According to DD-PBE0 on r²SCAN geometries, a single interstitial Mo atom in a-La2Si2O7 (mean over the most stable site of each cell) (remark: not checked against measurements; a learned potential made the glass) has a (+4/+3) defect level above the top of the valence band of 4.33 eV, a (+3/+2) defect level above the top of the valence band of 4.75 eV and a (+2/0) defect level above the top of the valence band of 5.14 eV.
At the harmonic transition-state theory on rev-vdW-DF2 level, the step in which adsorbed CHCHCHCC and adsorbed O react to give adsorbed CCHCHCC and adsorbed OH on Ir(100) (remark: this method missed its lab check on barriers) shows a log10 kb (s⁻¹ per site, unit coverages) at 300 °C of 10.8.
At the r²SCAN + harmonic transition-state theory level, an O vacancy near the interface of amorphous HfO2 on amorphous SiO2 (model 2) (5.3 Å into the amorphous SiO2 from interface 1, total charge 0, reaction: Si-Si + H2 → Si-H + H-Si) (remark: one path at one site in one model; only H's modes are counted; no tunnelling; not checked against measurements) shows a forward H/D kinetic isotope effect at 125 °C of 1.7, a forward H/D kinetic isotope effect at 400 °C of 1.8, a hydrogen/deuterium rate ratio of the back reaction at 125 °C of 2.5 and a hydrogen/deuterium rate ratio of the back reaction at 400 °C of 1.9.
According to DFT-r2SCAN, an O atom (bonded to 3 Zn; 2.51 Å from the defect) at an O vacancy holding one H (charge -1; as H on metal; the missing O was bonded to 2 Ga and 1 Zn; nearest metals Ga at 1.7 Å, Ga at 2.0 Å, Zn at 2.2 Å, Ga at 3.6 Å and Ga at 3.6 Å) in a-GaZnO (Ga:Zn = 1:1) (remark: such values missed their lab check; a learned potential made the glass; metals trap two of the electrons) has a C_Q(¹⁷O) of 3.62 MHz and a quadrupolar asymmetry parameter ηQ of 0.58.
At the DFT-PBEsol level, the antipolar Pbca phase of ZrO2 with 3.12% of anion sites occupied by N and 1.56% of O sites left vacant for charge compensation (coherent with the polar phase's (111) plane at +2% biaxial strain, in its own energetically preferred orientation, Zr32O61N2 simulation cell) (remark: not checked against measurements) shows an energy relative to the polar o-phase (Pca2_1) film of -2.2 meV per formula unit.
At the HSE06-D3(BJ)//r²SCAN+rVV10 with a ωB97M-V cluster correction level, the reaction O-WF5* + MeOH → O-WF4(OMe)* + HF (co-reactant's ligand exchange; following O-H* + WF6 → O-WF5* + HF; the grafted W is bonded to one O of the surface) on α-cristobalite SiO2(101) with 4.9 single silanols per nm² (1.63 nm² cell) (remark: not checked against measurements) shows an E_ads before reaction (negative = bound) of -0.83 eV, a ΔE_rxn (separated reactants → separated products) of -0.23 eV, a net energy change for adsorption plus surface reaction, starting from separated reactants and excluding product desorption of -0.61 eV and an energy change on desorption of the product molecule (adsorbed → gas) of 0.38 eV.
According to PBEsol on HSE06 geometries, F incorporated on the O sublattice paired with a vacancy on the O sublattice in hexagonal lanthanum(III) oxide (charge -3, spin 1, on the O site with 6 La at a mean 2.73 Å and the O site with 4 La at a mean 2.39 Å, about C1 symmetry, nucleus: O with 4 La at 2.30 to 2.46 Å, 2.43 Å from the atom with the most spin) (remark: the ground state is unsure) has an isotropic part of the ¹⁷O hyperfine tensor of -0.04 MHz, an A_dip(¹⁷O) (A∥ = A_iso + 2A_dip) of 1.20 MHz, a ¹⁷O NQCC of -1.09 MHz and a Voronoi spin population of the atom of 0.102 electrons.
According to HSE06 + one-dimensional multiphonon theory, interstitial H in cubic zinc telluride (spin magnetic moments of 0 and 1 μB in charge states +1 and 0, respectively) (remark: one charge is never the lowest (negative U); such values missed their lab check badly, and real capture can be far faster) has an electron capture cross section by direct multiphonon emission at 300 K for the defect in charge state +1 of 9.7e-14 cm², an electron capture cross section by direct multiphonon emission at 150 K for the defect in charge state +1 of 2.3e-13 cm², an electron capture cross section by direct multiphonon emission at 450 K for the defect in charge state +1 of 5.6e-14 cm², an electron capture coefficient Cn at 300 K by direct multiphonon capture, initial charge state +1 of 3.3e-06 cm³/s and an activation energy of the electron capture cross-section near 300 K, charge state +1 of -0.03 eV.
At the r²SCAN+rVV10 on rescaled rev-vdW-DF2 geometries level, inward diffusion of N at the Al-terminated Al3Ti(110) surface (the most weakly bound atom of an adsorbed layer of 5.7 N atoms/nm² (4 per cell), with the others left on the surface, from its most stable site on the surface to that up to 2.15 Å deep) (remark: not checked against measurements) shows an overall ΔE‡ (no ZPE correction) of 0.49 eV.
At the r²SCAN molecular dynamics level, one impact of a neutral 25 eV Ar atom on bare amorphous InGaZnO4 (perpendicular incidence, impact site 0.1 Å from the centre of the largest hollow among the top atoms, path missing O (1.8 Å below the top) by 1.13 Å and Zn (2.4 Å below the top) by 1.83 Å, slab temperature 0 K, depth origin at the host's highest atom, increasing downward) (remark: the total energy wasn't well conserved; one trajectory, not a mean; a learned potential made the glass) shows a kinetic energy of the substrate at t = 1.2 fs of 0.00 eV, a kinetic energy of the substrate at t = 7.1 fs of 0.00 eV, a kinetic energy of the substrate at t = 13.1 fs of 0.05 eV, a kinetic energy of the substrate at t = 19.4 fs of 1.15 eV, a kinetic energy of the substrate at t = 26.6 fs of 5.38 eV and a kinetic energy of the substrate at t = 34.2 fs of 7.22 eV.
According to r²SCAN ΔSCF, a vacancy on the Sb sublattice paired with interstitial H in cubic gallium(III) antimonide (charge +2, atom: Sb with 4 Ga at 2.61 to 2.69 Å, 4.4 Å from the defect) (remark: such values missed their lab check, which had only other elements; one k-point can split like atoms by about 0.3 eV) has a Sb 3d core-level shift (CLS) referenced to the ideal bulk crystal of 0.47 eV, an initial-state contribution to the Sb 3d core-level shift relative to the perfect crystal of 0.49 eV and a screening contribution to the Sb 3d binding-energy shift with respect to the pristine crystal of -0.02 eV.
According to HSE06 on r²SCAN geometries, an O atom (bonded to 1 In and 2 Ga; 2.65 Å from the defect) at an O vacancy (charge 0; the missing O was bonded to 1 In, 1 Ga and 2 Zn; nearest metals In at 1.7 Å, Zn at 1.9 Å, Zn at 2.2 Å, Ga at 2.6 Å and In at 3.6 Å) in a-InGaZnO (In:Ga:Zn = 3:2:1) (remark: such values missed their lab check; a learned potential made the glass; includes a lasting rearrangement of the glass; the sign means little, as η is near 1) has a C_Q(¹⁷O) of 4.98 MHz.
According to r²SCAN+rVV10, the reaction Si-O + HBr → Si-Br + H-O of one molecule with one Si-O bond in glassy SiO_x at x = 1.75 (Si40O70 structural model) (at one 1.63 Å bond picked as typical, with the attacked Si bonded to 3 O and 1 Si, and the leaving O to 2 Si at an angle of 147° to the bond, at the transition state) (remark: the glass is a bond-switching model; the attacked bond doesn't fully break; a higher saddle may lie on the way) has an imaginary vibrational frequency with the remaining glass atoms frozen of 558 cm-1, an interatomic distance from the attacked Si center to the leaving-group O of 1.78 Å, an interatomic distance from the attacked Si center to the Br of the reacting molecule of 2.92 Å, an interatomic distance between the reacting molecule's Br and the migrating H of 1.72 Å and an interatomic distance between the departing O and the migrating H of 1.23 Å.
According to LAK on r²SCAN geometries, a Ga atom (bonded to 4 O; to 5 O without the defect; 3.90 Å from the defect) at interstitial H (charge -1; as a hydroxyl; nearest metals Ga at 2.4 Å, Ga at 2.4 Å, Ga at 2.7 Å, Zn at 2.8 Å and Ga at 3.1 Å) in a-GaZnO (Ga:Zn = 2:1) (remark: such values missed their lab check; a learned potential made the glass; metals trap two of the electrons; includes a lasting rearrangement of the glass; the sign means little, as η is near 1) has a ⁷¹Ga quadrupolar coupling constant C_Q of 10.9 MHz.
According to LC-ωPBE-D3(BJ)/SMD//B3LYP-D4, the wet-etch step in which aqueous OH⁻ breaks the Ti-O bond of the TiO2 cluster model Ti(OH)3-OTi(OH)3 (reactants plus 2 explicit H2O, etchant conc. 1 M, hydrolysis route) (remark: this method missed its lab check; the change with temperature is unreliable; the metal has fewer neighbors than in many solids, so may react far more easily than its film; the metal may hold too few waters; ωB97M-V's barriers on metals are below measured ones; forms with a further bridge, which can be much lower, were left out) has a log₁₀(k_TST/s⁻¹) per bond (80 °C, [etchant] = 1 M) of 7.5.
According to G0W0@ωB97X-D3(BJ)//ωB97X-D3(BJ), gaseous B(SiH3)2 (name: bis(silyl)boron) (remark: not checked against measurements) has a BE of occupied level 1 (levels counted from the highest, degeneracies grouped) of 7.8 eV, a BE of occupied level 2 (levels counted from the highest, degeneracies grouped) of 10.9 eV, a BE of occupied level 3 (levels counted from the highest, degeneracies grouped) of 11.2 eV, a BE of occupied level 4 (levels counted from the highest, degeneracies grouped) of 12.6 eV, a BE of occupied level 5 (levels counted from the highest, degeneracies grouped) of 12.9 eV and a BE of occupied level 6 (levels counted from the highest, degeneracies grouped) of 13.9 eV.
According to DFT-r2SCAN, cubic iron monoaluminide (Pm-3m, no. 221) ((112)[-1-11] shear loading, all other σij = 0) (remark: a lower, probably false magnetic state was set aside; run without spin, though a magnetic state lies lower at the highest stress; past the first instability in r2SCAN) has a Fe–Fe distance for the most elongated Fe–Fe neighbor pair under 10.5% shear strain of 3.022 Å, a Fe–Fe distance for the most elongated Fe–Fe neighbor pair under 14% shear strain of 3.086 Å, a Fe–Fe distance for the most elongated Fe–Fe neighbor pair under 17.5% shear strain of 3.150 Å, a Fe–Fe distance for the most elongated Fe–Fe neighbor pair under 21% shear strain of 3.213 Å, a Fe–Fe distance for the most elongated Fe–Fe neighbor pair under 24.5% shear strain of 3.276 Å and a Fe–Fe distance for the most elongated Fe–Fe neighbor pair under 25.6% shear strain of 3.295 Å.
At the G0W0@ωB97X-D3(BJ)//ωB97X-D3(BJ) level, gaseous GaMe(NEt2) (name: (diethylamido)(methyl)gallium) (remark: not checked against measurements) shows a BE of occupied level 19 (levels counted from the highest, degeneracies grouped) of 25.2 eV, a BE of occupied level 20 (levels counted from the highest, degeneracies grouped) of 25.4 eV and a BE of occupied level 21 (levels counted from the highest, degeneracies grouped) of 27.3 eV.
According to r²SCAN on HSE06 geometries, Sb on Sn's site next to a vacancy of Sn in rutile SnO2 (P42/mnm) (charge -2, spin 1/2, about C1 symmetry, nucleus: O with 3 Sn at 2.07 to 2.09 Å, 2.62 Å from the atom with the most spin) (remark: not fully relaxed; in a test radical the isotropic part was over 25% off the all-electron value) has an isotropic part of the ¹⁷O hyperfine tensor of -16.6 MHz and an A_dip(¹⁷O) (A∥ = A_iso + 2A_dip) of -15.7 MHz.
At the rev-vdW-DF2 on r²SCAN+rVV10 geometries level, the reaction La-O + CH3OH → La-OCH3 + H-O of one molecule with one La-O bond in La2Si2O7 (amorphous) (for cleavage of one 2.16 Å bond chosen for its low transition- and final-state energies, with attack on La bound to 6 O and the leaving O bridging 3 La at 127° and 138° to the cleaved bond) (remark: barely checked against measurements; a learned potential made the glass; other bonds change too; probably about 0.2 eV too low, to judge by coupled cluster on molecules; the search is unsure in glasses with a metal; the attacked bond doesn't fully break; the starting state may be no true minimum) shows an activation energy relative to the molecule's lowest-energy state next to the bond of 0.74 eV.
According to BEEF-vdW on rev-vdW-DF2 geometries, an ordered monolayer of the carboxylic acid C3H6O2 (R-COOH → RCOO* + ½ H2, R = ethyl) on unmodified tantalum (110) (2-molecule cell, 5.21 molecules/nm²) (remark: not checked against measurements; a carboxylate has bent over, and binds through its carbon too) has an average reaction energy per adsorbate (uncoated surface and gas as reference, negative = favourable) of -2.73 eV.
At the r²SCAN on HSE06 geometries level, La incorporated on the Al sublattice paired with Si incorporated on the Al sublattice in alpha-aluminium oxide (R-3c, no. 167) (charge 0, spin 1/2, about C1 symmetry, nucleus: Al with 6 O at 1.71 to 2.05 Å, 3.91 Å from the atom with the most spin) (remark: this charge is never the stable one) shows a ²⁷Al quadrupolar coupling constant of -13.8 MHz and a Voronoi spin population of the atom of 0.010 electrons.
According to ωB97X-D3(BJ), the gas-phase protolysis BBr(OH)2 + H2O → B(OH)3 + HBr has a ΔS‡(298 K, 1 bar) relative to separated reactants on the singlet surface of -144.1 J/(mol K) and a zero-point energy correction to the activation enthalpy from separated reactants (singlet pathway) of 5.2 kJ/mol.
According to HISS, tin substituting for zinc near the interface of amorphous Al2O3 on amorphous InGaZn4O7 (0.3 Å into the amorphous Al2O3 from interface 2, at a site bonded to 3 O, Fermi level at the VBM of amorphous InGaZn4O7, against grey Sn and hcp Zn) (remark: one site in one model; a hybrid's energy for a metal is a doubtful reference; not checked against measurements) has an E_f (q = +2) of -4.12 eV, an E_f (q = +1) of -1.44 eV and an E_f (q = 0) of 0.74 eV.